Calculated properties

Calculations on orthorhombic ordered In0.5Al0.5P0.5Sb0.5 (#25) (uniaxial strain ε = -2% along [001]) with LDA yield an E(ε) − E(0) of 1.875 meV per atom and a uniaxial stress (tension positive) of -1.111 GPa.
Calculations on rhombohedral GaAlO3 (#155) (uniaxial strain ε = +3.6% along [0001]) with PBE yield an E(ε) − E(0) of 12.15 meV per atom and a uniaxial stress (tension positive) of 11.82 GPa.
Calculations on rhombohedral MgI2 (#166) (+3% (0001) biaxial strain, out-of-plane dimension fixed) with PET-OMat-S+D3(BJ) (machine-learned potential) yield an E(ε) − E(0) of 11.12 meV per atom and a mean in-plane stress σ∥ (positive = tensile) of 1.627 GPa.
With PET-OMat-S (machine-learned potential), we obtain for Zr2O3S (Pmm2) (-1% biaxial strain in the (001) plane) an E(ε) − E(0) of 2.097 meV per atom and a mean in-plane stress σ∥ (positive = tensile) of -1.971 GPa.
Calculations on orthorhombic B3N2P (#44) (uniaxial strain ε = -0.8% along [100]) with LDA yield an E(ε) − E(0) of 0.918 meV per atom and a uniaxial stress (tension positive) of -4.763 GPa.
With WC, we obtain for tetragonal NiCu (#141) (+0.75% equibiaxial strain in (001)) (remark: doubtful: it includes the strain energy of another functional's geometry) an E(ε) − E(0) of 2.455 meV per atom.
With r2SCAN+D4, we obtain for alpha-LiH2N (I-4) (-4.5% biaxial strain in the (110) plane) an E(ε) − E(0) of 7.118 meV per atom and a mean in-plane stress σ∥ (positive = tensile) of -3.481 GPa.
With SevenNet-0 (machine-learned potential), we obtain for Ni2InSb (Pmn21) (+5.4% shear strain between [001] and [010]) an E(ε) − E(0) of 3.337 meV per atom and a shear component of the stress tensor of 1.206 GPa.
Calculations on a 2D sheet of Sb2Se2Te (in-plane strain: +1.5%, biaxial) with r2SCAN yield an E(ε) − E(0) of 3.424 meV per atom and an average in-plane stress (tensile positive) of 1.295 N/m.
Calculations on tetragonal Ti2CO2 (#119) (uniaxial strain ε = +1% along [100]) with PET-MAD-S 1.6 (machine-learned potential) yield an E(ε) − E(0) of 0.695 meV per atom and a uniaxial stress (tension positive) of 1.760 GPa.
With r2SCAN, we obtain for hexagonal Li2MgPb (#194) (-2.4% equibiaxial strain in (10-10)) an E(ε) − E(0) of 5.428 meV per atom and a mean in-plane stress σ∥ (positive = tensile) of -1.669 GPa.
With rigid-ion Morse (force field), we obtain for rhombohedral Fe2O3 (#167) (uniaxial [0001] strain of -3%, laterally clamped) an E(ε) − E(0) of 9.465 meV per atom and a uniaxial stress (tension positive) of -10.78 GPa.
Calculations on monoclinic Sc2GeSiO7 (#8) (+1.5% equibiaxial strain in (001)) with MACE-MPA-0+D3(BJ) (machine-learned potential) yield an E(ε) − E(0) of 3.161 meV per atom and a mean in-plane stress σ∥ (positive = tensile) of 2.806 GPa.
With PBEsol, we obtain for Ge3Si (R3m) (+2.4% biaxial strain in the (11-20) plane) an E(ε) − E(0) of 13.00 meV per atom and a mean in-plane stress σ∥ (positive = tensile) of 3.735 GPa.
With CHGNet 0.3.0 (machine-learned potential), we obtain for orthorhombic CoNiGe2 (#26) (+2% (100) biaxial strain, out-of-plane dimension fixed) an E(ε) − E(0) of 7.928 meV per atom and a mean in-plane stress σ∥ (positive = tensile) of 4.359 GPa.
Calculations on alpha-Na2MoO4 (+2% equibiaxial strain in (001)) with PBEsol yield an E(ε) − E(0) of 3.434 meV per atom and a mean in-plane stress σ∥ (positive = tensile) of 1.973 GPa.
Calculations on tetragonal Al3AsSb2 (#115) (uniaxial strain ε = +1.5% along [001]) with PET-OMat-S (machine-learned potential) yield an E(ε) − E(0) of 1.113 meV per atom and a uniaxial stress (tension positive) of 0.873 GPa.
With PET-OMAD-S (machine-learned potential), we obtain for GePbCSn (P-4m2) (-0.8% biaxial strain in the (001) plane) an E(ε) − E(0) of 0.762 meV per atom and a mean in-plane stress σ∥ (positive = tensile) of -0.686 GPa.
With PBE, we obtain for monoclinic LaAlTa2S8 (#8) (-2% equibiaxial strain in (001)) an E(ε) − E(0) of 5.896 meV per atom and a mean in-plane stress σ∥ (positive = tensile) of -1.952 GPa.
With GFN1-xTB (tight binding), we obtain for tetragonal ordered InP0.5As0.5 (#115) (+2% (001) biaxial strain, out-of-plane dimension fixed) an E(ε) − E(0) of 8.266 meV per atom and a mean in-plane stress σ∥ (positive = tensile) of 2.314 GPa.
Calculations on rhombohedral ordered ScGa0.5Al0.5O3 (#146) (strained +1.5% in shear between [0001] and [1-100]) with PBEsol yield an E(ε) − E(0) of 0.697 meV per atom and a shear component of the stress tensor of 1.436 GPa.
Calculations on orthorhombic Cd2HgF6 (#71) (+2% equibiaxial strain in (100)) with LDA yield an E(ε) − E(0) of 3.930 meV per atom and a mean in-plane stress σ∥ (positive = tensile) of 2.470 GPa.
Calculations on orthorhombic tridymite (SiO2) (#20) (+2% (001) biaxial strain, out-of-plane dimension fixed) with PET-MAD-S 1.6 (machine-learned potential) yield an E(ε) − E(0) of 2.240 meV per atom and a mean in-plane stress σ∥ (positive = tensile) of 1.321 GPa.
With PET-OMAD-S (machine-learned potential), we obtain for monoclinic WGeSi (#6) (-2% equibiaxial strain in (001)) an E(ε) − E(0) of 17.78 meV per atom and a mean in-plane stress σ∥ (positive = tensile) of -10.43 GPa.